| Crystal | Case | Functional | Remark | Result |
|---|---|---|---|---|
| W on Zn's site with added H near the interface of amorphous Al2O3 on amorphous InGaZn4O7 | 0.0 Å into the amorphous Al2O3 from interface 1 | r²SCAN | one site in one model; includes a wider rearrangement of the stack; not checked against measurements | binding energy Eb referenced to an isolated H atom, positive for a bound state, with the defect charge unchanged at +2 2.76 eV |
| gas-phase dissociative ionization e⁻ + Cu(acac)(thf) → Cu(acac) + THF⁺ + 2 e⁻ | acac: acetylacetonato, thf: tetrahydrofuran | ωB97M-V//ωB97X-D3(BJ) | not checked against measurements | thermochemical threshold at 0 K 10.10 eV |